First-principles data

r²SCAN+rVV10 run on rhombohedral barium bismuth tin sulfide BaBi2SnS6 [R3] finished: n(Ba 5p) per atom summed over filled states = 6.0, centre of gravity of the occupied Ba 5p states with respect to the top of the valence band = -12.45 eV, n(Bi 6s) per atom summed over filled states = 1.9, centre of gravity of the occupied Bi 6s states with respect to the top of the valence band = -10.16 eV, n(Bi 6p) per atom summed over filled states = 2.2, n(Sn 5s) per atom summed over filled states = 1.2